Relaxed structures from a DFT study of these cases:
- an N vacancy with added H near the interface of SiO2 on the polar faces of GaN
- an N vacancy near the interface of SiO2 on the polar faces of GaN

They can include metastable forms and reference structures, such as a clean host or a free molecule. Learned potentials proposed many of the starting structures, and made any amorphous part.

A periodic cell (Ga79H7N74O73Si33, charge +1, net moment 1 μB), relaxed in r2SCAN:
266
Lattice="11.4786 0 0 -0.4415 11.4701 0 0.483 -0.349 25.1699" pbc="T T T"
N 2.312 8.859 0.439
N 8.472 7.233 0.49
N 4.599 11.126 0.616
N 9.404 4.184 0.679
N 3.235 5.743 0.727
N 0.127 6.492 0.707
N 5.416 8.019 0.696
N 1.024 3.475 0.844
N 6.264 4.896 0.754
N 10.718 9.582 0.818
N 7.724 10.37 0.847
N 1.896 0.474 0.853
N 10.318 1.2 0.9
N 7.195 1.944 0.916
N 4.129 2.736 0.989
Ga 8.047 5.453 1.197
Ga 10.268 7.754 1.233
Ga 4.077 9.358 1.218
Ga 11.139 4.75 1.343
Ga 1.888 7.075 1.257
Ga 7.203 8.564 1.316
Ga 1.038 10.101 1.311
Ga 6.761 0.127 1.389
Ga 3.724 0.894 1.352
Ga 8.984 2.442 1.425
Ga 2.771 4.005 1.436
Ga 5.008 6.214 1.369
Ga 0.567 1.713 1.495
Ga 5.891 3.212 1.546
Ga 9.46 10.902 1.487
N 8.139 5.532 3.188
N 1.909 7.051 3.249
N 10.271 7.797 3.229
N 4.097 9.32 3.232
N 3.683 0.903 3.341
N 11.166 4.73 3.306
N 5.006 6.252 3.34
N 7.186 8.55 3.278
N 1.029 10.079 3.278
N 6.748 0.142 3.358
N 0.58 1.683 3.42
N 8.947 2.446 3.386
N 2.769 3.982 3.374
N 9.415 10.854 3.416
N 5.878 3.242 3.491
Ga 9.401 4.243 3.93
Ga 6.421 5.051 3.896
Ga 3.215 5.77 3.944
Ga 0.125 6.531 3.888
Ga 8.53 7.296 3.904
Ga 5.417 8.054 3.926
Ga 2.347 8.822 3.93
Ga 10.749 9.556 3.94
Ga 1.909 0.383 3.963
Ga 10.284 1.176 4.021
Ga 7.19 1.918 4.018
Ga 4.077 2.689 4.007
Ga 1 3.475 3.993
Ga 7.633 10.33 3.967
Ga 4.541 11.085 3.963
N 1.864 0.369 5.92
N 0.975 3.451 5.927
N 9.373 4.231 5.887
N 3.178 5.748 5.896
N 0.104 6.52 5.868
N 8.509 7.315 5.873
N 5.414 7.996 5.912
N 2.337 8.822 5.898
N 10.735 9.563 5.897
N 7.61 10.325 5.928
N 4.531 11.074 5.933
N 10.255 1.162 5.97
N 7.133 1.946 5.962
N 4.015 2.655 5.96
H 5.716 4.801 6.333
Ga 8.918 2.451 6.546
Ga 11.147 4.729 6.532
Ga 8.115 5.543 6.508
Ga 1.864 7.043 6.51
Ga 10.274 7.806 6.538
Ga 9.396 10.815 6.55
Ga 6.734 0.119 6.584
Ga 3.608 0.85 6.573
Ga 0.567 1.662 6.572
Ga 2.711 3.977 6.576
Ga 7.172 8.546 6.579
Ga 4.092 9.301 6.588
Ga 0.996 10.074 6.585
Ga 5.742 3.087 6.65
Ga 4.836 6.308 6.662
N 1.906 7.032 8.437
N 6.739 0.124 8.536
N 3.615 0.882 8.521
N 0.582 1.654 8.527
N 8.893 2.438 8.466
N 2.688 3.996 8.513
N 11.111 4.704 8.471
N 7.979 5.49 8.477
N 10.236 7.785 8.487
N 7.17 8.545 8.537
N 9.412 10.796 8.498
N 5.808 3.192 8.554
N 4.95 6.266 8.578
N 4.105 9.301 8.556
N 0.992 10.075 8.562
Ga 10.246 1.158 9.025
Ga 0.132 6.51 9.006
Ga 3.996 2.703 9.108
Ga 9.337 4.209 9.113
Ga 7.152 1.921 9.166
Ga 0.938 3.442 9.204
Ga 3.164 5.753 9.219
Ga 8.481 7.267 9.186
Ga 5.439 8.03 9.241
Ga 2.311 8.782 9.162
Ga 10.722 9.529 9.222
Ga 7.655 10.328 9.18
Ga 4.52 11.116 9.152
Ga 1.877 0.38 9.251
Ga 6.234 4.965 9.251
N 10.204 1.171 10.898
N 0.203 6.51 10.865
N 3.951 2.747 10.981
N 9.321 4.2 11.048
N 7.102 1.941 11.101
N 3.194 5.75 11.132
N 2.35 8.784 11.106
N 7.717 10.352 11.123
N 4.51 11.138 11.13
N 0.865 3.416 11.22
N 6.191 4.941 11.25
N 8.479 7.25 11.159
N 5.46 8.042 11.245
N 1.903 0.395 11.296
N 10.764 9.472 11.259
Ga 4.099 9.33 11.521
Ga 11.072 4.833 11.602
Ga 6.779 0.144 11.722
Ga 0.402 1.555 11.733
Ga 8.901 2.409 11.675
Ga 5.693 3.104 11.75
Ga 10.321 7.577 11.676
Ga 9.513 10.897 11.693
Ga 3.723 1.032 11.778
Ga 2.678 3.983 11.827
Ga 7.99 5.437 11.776
Ga 1.86 6.99 11.811
Ga 7.252 8.604 11.899
Ga 1.07 10.023 11.934
Ga 4.89 6.253 11.975
O 10.593 6.039 13.041
O 10.958 0.335 13.187
O 4.872 2.03 13.221
H 2.679 3.912 13.349
H 1.63 6.931 13.316
O 8.93 1.989 13.436
O 6.636 -0.184 13.458
O 8.161 5.288 13.56
O 7.407 8.922 13.688
O 1.474 9.781 13.672
O 4.804 6.351 13.794
Si 9.583 5.571 14.245
Si 9.819 0.93 14.263
Si 7.075 10.341 14.417
O 8.504 11.11 14.737
Si 4.96 2.421 14.829
O 6.058 3.635 14.867
O 10.14 4.241 14.945
O 3.175 8.077 14.876
Si 2.398 9.496 14.948
O 3.561 10.643 14.957
Si 3.934 6.669 15.124
O 3.51 2.91 15.343
O 2.817 5.486 15.327
O 9.618 6.826 15.264
O 10.578 1.68 15.473
O 0.98 3.503 15.678
O 6.11 10.231 15.727
O 5.444 1.197 15.752
Si 10.892 3.209 15.935
Si 2.491 4.022 15.94
O 7.369 5.849 16.024
Si 4.746 11.077 15.987
Si 6.776 4.32 16.158
O 1.557 9.557 16.311
Si 8.52 6.952 16.434
O 4.787 6.796 16.534
O 8.2 8.533 16.645
O 7.905 3.303 16.697
O 10.518 9.877 16.849
O 5.618 4.45 17.291
O 10.35 3.367 17.468
O 2.619 4.106 17.524
Si 0.507 9.591 17.512
Si 9.037 9.657 17.482
O 4.227 10.804 17.491
O 8.128 10.984 17.67
Si 5.271 5.942 17.851
O 9.119 6.477 17.859
Si 8.819 3.212 18.044
O 0.529 8.164 18.3
O 0.926 10.791 18.538
O 6.604 6.439 18.678
O 8.577 1.827 18.82
Si 2.751 4.867 18.925
O 4.063 5.826 18.912
Si 4.885 -0.177 19.021
Si 8.02 0.322 18.982
O 9.388 9.201 19.005
O 6.43 0.273 19.131
O 8.353 4.371 19.087
Si 8.137 5.98 19.055
O 1.461 5.8 19.211
O 4.004 1.162 19.288
Si 0.999 7.302 19.593
O 2.92 3.663 19.97
O 4.041 10.049 20.007
Si 1.207 -0.136 20.065
O 2.276 8.05 20.241
O 1.654 1.405 20.286
Si 3.134 2.102 20.292
O 8.158 11.088 20.33
O 8.603 6.632 20.45
Si 9.44 10.112 20.354
O 10.707 11.105 20.488
O 11.241 7.143 20.651
Si 2.882 9.38 20.936
O 1.696 10.472 21.064
Si 9.776 7.376 21.284
O 9.482 8.96 21.474
O 3.96 2.195 21.68
O 5.353 0.041 22.334
O 3.262 8.933 22.463
Si 4.84 1.48 22.807
O 9.668 6.765 22.812
O 5.731 8.968 23.427
O 4.934 4.469 23.515
O 11.074 4.597 23.519
O 1.136 7.653 23.506
O 6.059 2.233 23.584
O 9.793 2.225 23.594
O 8.375 4.414 23.641
O 2.338 5.035 23.574
O 1.137 1.196 23.734
O 6.984 6.569 23.655
O 7.791 -0.225 23.82
O 4.284 6.91 23.806
Si 2.306 8.706 23.768
O 8.311 8.656 23.819
Ga 5.607 10.71 23.779
O 9.921 10.655 23.827
Ga 0.773 5.904 23.906
Si 8.537 7.074 23.921
O 1.658 10.204 23.879
O 3.718 1.04 23.969
Si 9.811 3.763 24.021
Ga 6.617 3.997 23.957
Ga 10.871 0.895 24.087
Si 3.789 5.381 24.092
Si 5.742 7.56 24.087
Si 8.45 10.185 24.24
Si 2.328 0.284 24.258
H 1.523 3.069 24.99
H 11.147 9.36 24.972
H 7.627 1.568 25.059
H 4.709 2.408 25.143

A periodic cell (Ga79H7N74O73Si33, charge -2), relaxed in r2SCAN:
266
Lattice="11.4786 0 0 -0.4415 11.4701 0 0.483 -0.349 25.1699" pbc="T T T"
N 2.323 8.875 0.422
N 8.488 7.26 0.471
N 9.419 4.203 0.644
N 4.612 11.142 0.601
N 6.287 4.915 0.722
N 3.261 5.759 0.722
N 0.142 6.509 0.69
N 5.429 8.029 0.691
N 1.911 0.497 0.839
N 1.044 3.496 0.826
N 10.733 9.607 0.794
N 7.735 10.391 0.815
N 10.331 1.222 0.879
N 7.201 1.972 0.899
N 4.157 2.761 0.979
Ga 8.064 5.474 1.215
Ga 10.284 7.776 1.23
Ga 4.093 9.372 1.224
Ga 11.15 4.766 1.339
Ga 1.905 7.085 1.261
Ga 7.215 8.583 1.319
Ga 1.05 10.122 1.314
Ga 6.775 0.155 1.386
Ga 3.744 0.922 1.355
Ga 8.991 2.467 1.415
Ga 2.791 4.022 1.442
Ga 5.043 6.214 1.409
Ga 0.58 1.738 1.49
Ga 9.47 10.921 1.477
Ga 5.915 3.259 1.58
N 8.169 5.559 3.149
N 1.925 7.07 3.229
N 10.292 7.826 3.204
N 4.108 9.337 3.213
N 6.759 0.168 3.336
N 3.698 0.927 3.32
N 11.189 4.753 3.284
N 7.197 8.574 3.258
N 1.041 10.102 3.263
N 0.591 1.71 3.401
N 8.957 2.47 3.359
N 2.786 4.004 3.366
N 5.047 6.248 3.353
N 9.425 10.877 3.392
N 5.901 3.288 3.493
Ga 9.417 4.273 3.923
Ga 0.138 6.555 3.889
Ga 8.548 7.315 3.895
Ga 5.428 8.054 3.93
Ga 2.359 8.837 3.929
Ga 10.757 9.578 3.94
Ga 1.924 0.411 3.955
Ga 10.29 1.204 4.009
Ga 7.192 1.954 4.017
Ga 4.109 2.718 4.01
Ga 1.018 3.503 3.997
Ga 3.245 5.796 3.954
Ga 7.638 10.351 3.961
Ga 4.552 11.104 3.959
Ga 6.512 5.089 4.139
N 8.522 7.347 5.847
N 1.864 0.393 5.892
N 10.255 1.189 5.941
N 7.129 1.974 5.95
N 4.007 2.66 5.943
N 0.979 3.481 5.92
N 9.399 4.258 5.865
N 3.144 5.792 5.886
N 0.099 6.552 5.851
N 5.406 8.014 5.897
N 2.336 8.84 5.878
N 10.735 9.585 5.884
N 7.606 10.349 5.902
N 4.531 11.094 5.909
Ga 7.95 5.518 6.33
Ga 8.918 2.493 6.526
H 5.406 4.758 6.526
Ga 11.136 4.766 6.53
Ga 1.845 7.071 6.53
Ga 10.255 7.816 6.537
Ga 9.389 10.845 6.527
Ga 6.734 0.147 6.577
Ga 3.608 0.868 6.567
Ga 0.568 1.687 6.554
Ga 2.724 4.006 6.568
Ga 7.169 8.557 6.56
Ga 4.095 9.319 6.585
Ga 1.003 10.097 6.565
Ga 5.733 3.124 6.661
Ga 4.819 6.327 6.688
N 8.891 2.469 8.441
N 7.948 5.508 8.402
N 6.739 0.15 8.51
N 3.615 0.903 8.502
N 0.577 1.675 8.497
N 2.699 4.02 8.497
N 11.111 4.745 8.466
N 1.877 7.054 8.456
N 10.226 7.814 8.495
N 7.148 8.578 8.507
N 4.095 9.324 8.52
N 1.008 10.103 8.517
N 9.4 10.842 8.464
N 5.812 3.206 8.57
N 4.927 6.314 8.604
Ga 10.238 1.2 9.009
Ga 4 2.718 9.109
Ga 9.314 4.254 9.072
Ga 0.118 6.535 9.06
Ga 8.431 7.271 9.121
Ga 10.732 9.598 9.149
Ga 1.883 0.397 9.226
Ga 7.154 1.94 9.165
Ga 0.946 3.466 9.167
Ga 6.226 5.006 9.246
Ga 3.155 5.782 9.232
Ga 2.331 8.813 9.199
Ga 7.643 10.35 9.154
Ga 4.516 11.114 9.171
Ga 5.406 8.081 9.29
N 10.202 1.216 10.886
N 3.952 2.767 10.983
N 9.321 4.224 11.004
N 0.118 6.533 10.965
N 7.123 1.972 11.101
N 0.89 3.418 11.14
N 3.164 5.769 11.144
N 8.461 7.286 11.137
N 2.338 8.797 11.094
N 7.707 10.381 11.093
N 4.524 11.16 11.09
N 5.452 8.057 11.234
N 10.772 9.586 11.165
N 1.904 0.408 11.272
N 6.201 4.971 11.268
Ga 10.269 7.773 11.441
Ga 11.08 4.78 11.628
Ga 6.744 0.16 11.68
Ga 3.743 1.018 11.736
Ga 0.424 1.582 11.663
Ga 8.904 2.448 11.681
Ga 5.7 3.129 11.733
Ga 9.488 10.943 11.663
Ga 2.668 3.999 11.815
Ga 8.019 5.46 11.763
Ga 1.848 7.048 11.836
Ga 7.194 8.637 11.866
Ga 1.11 10.031 11.912
Ga 4.881 6.313 11.957
Ga 4.081 9.37 12.012
O 10.92 0.284 13.176
O 4.888 2.075 13.223
H 2.604 3.913 13.337
H 1.651 6.949 13.342
O 11.029 5.315 13.357
O 6.737 -0.005 13.456
O 9.039 2.074 13.464
O 8.354 5.259 13.52
O 7.419 9.016 13.649
O 1.356 9.737 13.697
O 4.765 6.32 13.805
Si 9.845 0.93 14.267
Si 9.751 5.351 14.307
Si 7.073 10.421 14.386
Si 4.957 2.425 14.819
O 8.488 11.165 14.817
O 6.106 3.592 14.921
Si 2.355 9.477 14.922
O 3.152 8.069 14.992
O 3.467 10.671 15.001
Si 3.92 6.657 15.135
O 9.726 6.732 15.213
O 3.498 2.929 15.319
O 9.898 4.155 15.377
O 2.786 5.493 15.384
O 10.655 1.607 15.5
O 6.067 10.248 15.67
O 5.384 1.196 15.772
O 0.933 3.523 15.786
Si 2.472 4.013 15.945
O 7.456 5.742 16.04
Si 4.7 11.072 15.967
Si 10.876 3.105 16.085
Si 6.834 4.232 16.217
O 1.513 9.537 16.304
Si 8.627 6.851 16.384
O 4.82 6.745 16.539
O 8.257 8.432 16.617
O 7.876 3.161 16.837
O 10.489 9.887 16.892
O 5.663 4.405 17.334
O 2.693 4.041 17.531
Si 0.493 9.592 17.509
Si 9.007 9.592 17.481
O 4.234 10.771 17.494
O 10.377 3.109 17.653
O 8.061 10.893 17.721
O 9.187 6.395 17.845
Si 5.312 5.904 17.851
Si 8.819 3.09 18.158
O 0.514 8.18 18.338
O 0.941 10.8 18.52
O 6.654 6.401 18.675
Si 2.785 4.838 18.908
O 4.107 5.785 18.928
Si 4.844 -0.201 19.016
Si 7.974 0.223 19.049
O 8.528 1.733 18.974
Si 8.188 5.931 19.04
O 9.353 9.119 19.005
O 8.395 4.321 19.144
O 1.491 5.785 19.132
O 6.387 0.212 19.203
O 3.976 1.153 19.26
Si 1.014 7.264 19.577
Si 1.181 -0.162 20.049
O 2.886 3.647 19.983
O 3.971 10.043 20.009
O 2.292 7.987 20.25
O 1.657 1.364 20.32
Si 3.127 2.086 20.288
Si 9.44 10.045 20.339
O 8.641 6.607 20.434
O 8.109 10.95 20.38
O 10.658 11.108 20.404
O 11.278 7.039 20.649
Si 2.84 9.343 20.941
O 1.605 10.384 21.052
Si 9.821 7.32 21.282
O 9.598 8.914 21.464
O 3.987 2.183 21.651
O 5.35 0.032 22.341
O 3.259 8.926 22.459
Si 4.858 1.484 22.799
O 9.68 6.746 22.814
O 5.745 8.974 23.42
O 6.083 2.245 23.545
O 9.829 2.246 23.548
O 4.945 4.473 23.501
O 11.094 4.611 23.486
O 1.137 7.672 23.496
O 8.386 4.403 23.589
O 2.36 5.061 23.563
O 7.005 6.591 23.645
O 1.153 1.205 23.706
O 7.8 -0.214 23.781
O 4.308 6.915 23.791
Si 2.311 8.718 23.78
O 8.345 8.681 23.767
Ga 5.616 10.714 23.793
O 9.929 10.684 23.789
Ga 0.788 5.916 23.91
Si 8.554 7.101 23.919
O 1.687 10.229 23.858
O 3.725 1.078 23.954
Si 9.826 3.78 23.997
Ga 6.633 4.009 23.964
Ga 10.887 0.918 24.084
Si 3.811 5.391 24.098
Si 5.759 7.57 24.095
Si 8.463 10.206 24.218
Si 2.344 0.306 24.255
H 11.163 9.382 24.948
H 7.622 1.604 25.044
H 1.546 3.092 24.973
H 4.739 2.44 25.135

A periodic cell (Ga79H7N74O73Si33, charge +1, net moment 1 μB), relaxed in r2SCAN:
266
Lattice="11.4786 0 0 -0.4415 11.4701 0 0.483 -0.349 25.1699" pbc="T T T"
N 2.283 8.871 0.427
N 8.442 7.221 0.505
N 4.58 11.138 0.594
N 9.366 4.197 0.703
N 6.225 4.907 0.749
N 3.187 5.754 0.686
N 0.093 6.498 0.705
N 5.396 8.05 0.655
N 1.877 0.481 0.849
N 0.995 3.485 0.844
N 10.694 9.577 0.828
N 7.709 10.372 0.844
N 10.302 1.203 0.904
N 7.181 1.946 0.906
N 4.1 2.744 0.97
Ga 8.001 5.452 1.233
Ga 1.852 7.087 1.242
Ga 10.234 7.751 1.249
Ga 4.051 9.375 1.195
Ga 3.705 0.903 1.343
Ga 4.956 6.248 1.3
Ga 7.183 8.567 1.31
Ga 1.012 10.11 1.312
Ga 6.744 0.128 1.375
Ga 8.967 2.443 1.432
Ga 2.748 4.017 1.421
Ga 11.11 4.756 1.35
Ga 0.55 1.72 1.496
Ga 5.867 3.205 1.519
Ga 9.442 10.905 1.491
N 4.92 6.322 3.237
N 1.866 7.068 3.235
N 10.223 7.783 3.248
N 4.067 9.35 3.205
N 6.74 0.138 3.343
N 3.672 0.921 3.336
N 11.131 4.732 3.315
N 8.04 5.505 3.258
N 7.173 8.545 3.273
N 1.004 10.089 3.279
N 0.573 1.69 3.419
N 8.944 2.443 3.388
N 2.757 3.994 3.363
N 9.405 10.854 3.417
N 5.866 3.234 3.465
Ga 6.253 5.077 3.805
Ga 3.177 5.794 3.913
Ga 0.096 6.532 3.895
Ga 8.484 7.267 3.941
Ga 5.387 8.091 3.89
Ga 2.329 8.834 3.917
Ga 10.728 9.547 3.944
Ga 1.905 0.392 3.962
Ga 10.284 1.173 4.024
Ga 7.191 1.91 4.008
Ga 4.077 2.705 4.01
Ga 0.989 3.484 3.991
Ga 9.364 4.24 3.954
Ga 7.625 10.325 3.965
Ga 4.532 11.102 3.953
H 5.989 5.439 5.497
N 1.906 0.384 5.92
N 7.207 1.866 5.944
N 1.017 3.454 5.927
N 9.394 4.207 5.908
N 3.204 5.767 5.871
N 0.11 6.511 5.873
N 8.457 7.199 5.916
N 5.409 8.087 5.874
N 2.339 8.83 5.885
N 10.735 9.534 5.901
N 7.64 10.291 5.925
N 4.545 11.101 5.922
N 10.3 1.143 5.973
N 4.136 2.729 5.968
Ga 11.172 4.718 6.538
Ga 1.874 7.05 6.501
Ga 10.25 7.768 6.544
Ga 6.762 0.086 6.58
Ga 3.661 0.902 6.565
Ga 0.603 1.665 6.575
Ga 8.961 2.419 6.553
Ga 5.937 3.133 6.643
Ga 2.765 3.991 6.565
Ga 4.879 6.38 6.552
Ga 7.183 8.524 6.579
Ga 4.087 9.339 6.575
Ga 1.005 10.08 6.577
Ga 9.415 10.803 6.554
Ga 8.118 5.422 6.674
N 1.932 7.03 8.426
N 6.769 0.114 8.535
N 3.648 0.886 8.513
N 0.614 1.653 8.53
N 8.929 2.431 8.478
N 2.724 3.994 8.5
N 11.146 4.696 8.479
N 5.008 6.243 8.484
N 10.261 7.778 8.493
N 7.201 8.535 8.539
N 4.129 9.299 8.543
N 9.437 10.791 8.502
N 5.849 3.19 8.56
N 8.046 5.486 8.604
N 1.016 10.077 8.554
Ga 10.28 1.149 9.034
Ga 0.161 6.503 9.011
Ga 4.039 2.705 9.092
Ga 2.335 8.781 9.149
Ga 4.548 11.115 9.145
Ga 1.911 0.379 9.243
Ga 7.187 1.91 9.173
Ga 0.981 3.441 9.204
Ga 9.394 4.183 9.167
Ga 3.215 5.754 9.173
Ga 8.519 7.278 9.226
Ga 5.465 8.015 9.21
Ga 10.75 9.524 9.22
Ga 7.681 10.32 9.186
Ga 6.27 4.958 9.26
N 10.239 1.165 10.908
N 0.232 6.504 10.872
N 3.988 2.741 10.967
N 7.135 1.935 11.108
N 9.368 4.184 11.094
N 3.241 5.754 11.088
N 2.378 8.782 11.093
N 7.746 10.347 11.129
N 4.54 11.133 11.123
N 0.909 3.413 11.223
N 8.516 7.254 11.191
N 5.489 8.031 11.22
N 1.936 0.39 11.294
N 6.22 4.939 11.257
N 10.796 9.467 11.256
Ga 4.131 9.323 11.498
Ga 11.118 4.829 11.629
Ga 6.806 0.137 11.727
Ga 0.439 1.552 11.73
Ga 8.932 2.394 11.698
Ga 5.723 3.099 11.748
Ga 10.359 7.575 11.695
Ga 9.545 10.888 11.701
Ga 3.754 1.03 11.771
Ga 2.726 3.99 11.805
Ga 8.023 5.433 11.783
Ga 1.904 6.983 11.788
Ga 7.275 8.599 11.906
Ga 1.101 10.017 11.928
Ga 4.919 6.252 11.969
O 10.634 6.038 13.064
O 10.971 0.311 13.199
O 4.889 2.024 13.217
H 2.752 3.965 13.328
H 1.701 6.902 13.296
O 8.938 1.96 13.453
O 6.207 11.281 13.462
O 8.186 5.296 13.569
O 7.401 8.912 13.697
O 1.481 9.756 13.667
O 4.812 6.366 13.786
Si 9.833 0.904 14.277
Si 9.608 5.567 14.256
Si 7.078 10.331 14.426
Si 4.969 2.414 14.825
O 8.511 11.089 14.756
O 6.067 3.628 14.87
O 10.147 4.225 14.949
O 3.177 8.071 14.901
Si 2.398 9.488 14.953
O 3.557 10.639 14.963
Si 3.944 6.664 15.123
O 3.516 2.901 15.333
O 2.831 5.476 15.317
O 9.638 6.815 15.283
O 10.594 1.662 15.482
O 0.989 3.495 15.673
O 6.106 10.223 15.73
O 5.448 1.19 15.751
Si 10.903 3.194 15.938
Si 2.499 4.015 15.932
O 7.384 5.831 16.033
Si 4.744 11.072 15.99
Si 6.786 4.305 16.165
O 1.543 9.559 16.307
Si 8.529 6.939 16.444
O 4.801 6.78 16.532
O 8.195 8.518 16.65
O 7.912 3.283 16.703
O 10.504 9.874 16.855
O 5.627 4.434 17.297
O 10.359 3.352 17.471
O 2.626 4.105 17.517
Si 0.497 9.596 17.512
Si 9.024 9.647 17.487
O 4.226 10.803 17.497
O 8.109 10.969 17.678
Si 5.278 5.928 17.853
O 9.127 6.47 17.872
Si 8.828 3.197 18.048
O 0.523 8.175 18.311
O 0.914 10.804 18.528
O 6.609 6.424 18.684
O 8.586 1.813 18.828
Si 2.748 4.869 18.917
O 4.066 5.819 18.91
Si 4.876 -0.173 19.026
Si 8.01 0.314 18.99
O 9.375 9.189 19.01
O 6.419 0.283 19.14
O 8.362 4.358 19.09
Si 8.143 5.966 19.063
O 1.46 5.806 19.195
O 3.988 1.162 19.289
Si 0.995 7.302 19.595
O 2.901 3.665 19.963
O 4.029 10.052 20.012
Si 1.19 -0.132 20.057
O 1.636 1.408 20.285
Si 3.116 2.106 20.288
O 2.272 8.046 20.25
O 8.142 11.072 20.338
Si 9.429 10.102 20.356
O 8.604 6.616 20.461
O 10.69 11.102 20.48
O 11.239 7.133 20.657
Si 2.868 9.384 20.937
O 1.677 10.472 21.054
Si 9.775 7.367 21.292
O 9.48 8.951 21.479
O 3.94 2.206 21.677
O 5.344 0.057 22.319
O 3.234 8.953 22.473
Si 4.82 1.488 22.801
O 9.666 6.759 22.824
O 5.733 8.976 23.363
O 4.904 4.477 23.497
O 11.054 4.583 23.541
O 2.305 5.068 23.521
O 1.096 7.667 23.507
O 6.035 2.245 23.583
O 9.752 2.227 23.627
O 8.352 4.428 23.646
O 6.967 6.571 23.638
O 1.112 1.216 23.738
O 7.782 -0.231 23.812
O 4.272 6.922 23.779
O 8.31 8.645 23.832
Si 2.264 8.723 23.767
Ga 5.597 10.711 23.756
O 9.909 10.657 23.826
Ga 6.589 4.012 23.947
Ga 0.738 5.914 23.9
Si 8.522 7.059 23.926
O 1.61 10.217 23.874
O 3.696 1.038 23.955
Si 9.78 3.769 24.042
Si 5.73 7.58 24.049
Ga 10.848 0.9 24.092
Si 3.754 5.398 24.054
Si 8.44 10.18 24.238
Si 2.3 0.294 24.254
H 7.63 1.57 25.048
H 1.485 3.077 24.99
H 11.122 9.347 24.98
H 4.676 2.415 25.124
